{"formula": "GaAlO₃", "sg": "Pna2₁, no. 33", "xc": "r2SCAN meta-GGA", "formation enthalpy [eV/atom]": -2.66}
{"formula": "Ni29Al5P5", "sg": "P4mm", "xc": "r2SCAN meta-GGA", "formation enthalpy [eV/atom]": -0.44}
{"formula": "PbZnF₆", "sg": "R3̄, no. 148", "xc": "r2SCAN+rVV10", "formation enthalpy [eV/atom]": -2.32}
{"formula": "Zn(OH)F", "sg": "Pnma, no. 62", "xc": "r2SCAN+rVV10", "formation enthalpy [eV/atom]": -1.85}
{"formula": "MnRh₂Ga₂Al₂", "sg": "R3̄m, no. 166", "xc": "r2SCAN meta-GGA", "formation enthalpy [eV/atom]": -0.68}
{"formula": "MoIn₂₆P₂₆Cl", "sg": "R3m, no. 160", "xc": "r2SCAN+rVV10", "formation enthalpy [eV/atom]": -0.30}
{"formula": "Bi8In3IrTa3AsO28", "sg": "P1", "xc": "HSE06 hybrid DFT", "formation enthalpy [eV/atom]": -1.64}
{"formula": "Lu₃C", "sg": "P3̄m1, no. 164", "xc": "r2SCAN+D4", "formation enthalpy [eV/atom]": -0.34}
{"formula": "Nd2MgAg2", "sg": "P4/mbm", "xc": "r2SCAN meta-GGA", "formation enthalpy [eV/atom]": -0.27}
{"formula": "Ga2Ti49O25", "sg": "P3m1", "xc": "r2SCAN meta-GGA", "formation enthalpy [eV/atom]": -1.94}
{"formula": "Na₂Si₆O₁₃", "sg": "P2₁, no. 4", "xc": "r2SCAN meta-GGA", "formation enthalpy [eV/atom]": -2.89}
{"formula": "Sr₇PtSn₈O₂₄", "sg": "P1, no. 1", "xc": "r2SCANh", "formation enthalpy [eV/atom]": -2.25}
{"formula": "HgBe₃Te₄", "sg": "I4̄2m, no. 121", "xc": "r2SCAN meta-GGA", "formation enthalpy [eV/atom]": -0.36}
{"formula": "defect chalcopyrite ZnAl₂Te₄", "xc": "r2SCAN+rVV10", "formation enthalpy [eV/atom]": -0.55}
{"formula": "Si₅O₄Se₆", "sg": "P4₂/m, no. 84", "xc": "r2SCAN meta-GGA", "formation enthalpy [eV/atom]": -1.46}
{"formula": "La₅NiBi₃", "sg": "P6̄2m, no. 189", "xc": "r2SCAN meta-GGA", "formation enthalpy [eV/atom]": -0.91}
{"formula": "Li₄MgIn₂SiTe₄Se₄", "sg": "P4̄2m, no. 111", "xc": "r2SCAN+rVV10", "formation enthalpy [eV/atom]": -0.89}
{"formula": "Ge20Sb3I4", "sg": "Pm-3n", "xc": "r2SCAN+rVV10", "formation enthalpy [eV/atom]": -0.04}
{"formula": "Bi₂Mg₇NiO₁₁", "sg": "Aem2, no. 39", "xc": "r2SCAN+U", "formation enthalpy [eV/atom]": -2.44}
{"formula": "CaTi₂VSb₄", "sg": "Fmmm, no. 69", "xc": "r2SCAN meta-GGA", "formation enthalpy [eV/atom]": -0.63}
{"formula": "Ti3S4", "sg": "P63/m", "xc": "r2SCAN meta-GGA", "formation enthalpy [eV/atom]": -1.67}
{"formula": "AgPd₇O₁₂", "sg": "P2/m, no. 10", "xc": "r2SCAN meta-GGA", "formation enthalpy [eV/atom]": -0.50}
{"formula": "AgAu₂Al₃O₆", "sg": "C2/m, no. 12", "xc": "r2SCAN meta-GGA", "formation enthalpy [eV/atom]": -2.13}
{"formula": "Hf₇C₅Bi₄", "sg": "P3̄m1, no. 164", "xc": "r2SCAN meta-GGA", "formation enthalpy [eV/atom]": -0.82}
{"formula": "La₂Ni₃PdSb₄", "sg": "P4̄m2, no. 115", "xc": "r2SCAN meta-GGA", "formation enthalpy [eV/atom]": -0.80}
{"formula": "K₂BiSbTe₄", "sg": "R3̄m, no. 166", "xc": "r2SCAN meta-GGA", "formation enthalpy [eV/atom]": -0.68}
{"formula": "Pt₃Ge₂", "sg": "Pnma, no. 62", "xc": "r2SCAN meta-GGA", "formation enthalpy [eV/atom]": -0.29}
{"formula": "Ir₂Nb₉N₈", "sg": "R3m, no. 160", "xc": "r2SCAN meta-GGA", "formation enthalpy [eV/atom]": -1.15}
{"formula": "K₂BeF₄", "sg": "Pnma, no. 62", "xc": "r2SCAN meta-GGA", "formation enthalpy [eV/atom]": -3.32}
{"formula": "La₂Cu₂O₅", "sg": "Pbam, no. 55", "xc": "r2SCAN+U", "formation enthalpy [eV/atom]": -2.45}
{"formula": "Zr₁₀Te₁₁", "sg": "R3m, no. 160", "case": "non-spin-polarized", "xc": "r2SCAN meta-GGA", "formation enthalpy [eV/atom]": -1.00}
{"formula": "Cs₂Li₅Sb₂", "sg": "P3̄m1, no. 164", "xc": "r2SCAN+rVV10", "formation enthalpy [eV/atom]": -0.58}